Calculated properties

Cs3KCr2O8 [P-3m1] by r²SCAN => hole effective mass in the ab plane 12 m_0, hole effective mass along c 4.5 m_0
Ca3TeS2 [P-3m1] by r2SCAN+rVV10 => hole effective mass in the ab plane 0.60 m_0, hole effective mass along c 3.9 m_0
CoCeCl6 [P-1, No. 2] by r2SCAN+U+rVV10 => mh* at 18° from [111] 1.7 m_0, mh* (2° from b) 9.6 m_0
TeSeO4 [Pmmn] by r2SCAN+rVV10 => mh* along b 0.81 m_0, hole effective mass along c 0.83 m_0, a-axis hole mass mh,a 3.7 m_0
CaIn2Si2O8 [P21/c] by r²SCAN => hole effective mass at 5° from the normal to the bc plane 3.7 m_0, mh* (5° from c) 6.4 m_0, mh* along b 46 m_0
MoTaSr2O6 [I4/m, No. 87] by r2SCAN+U => hole effective mass in the ab plane 2.2 m_0
PuSc3Na4S8 [R-3m, No. 166] by r²SCAN => hole effective mass in the ab plane 12 m_0
CoRb2Br4 [Pnma, No. 62] by r2SCAN+U+rVV10 => mh* along b 2.5 m_0, a-axis hole mass mh,a 7.2 m_0, hole effective mass along c 32 m_0
MoCoSr2O6 [P-1, No. 2] by r2SCAN+U => effective mass of holes at 8° to the a-axis 2.5 m_0, mh* (29° from c) 7.1 m_0, effective mass of holes at 20° to the ac-plane normal 14 m_0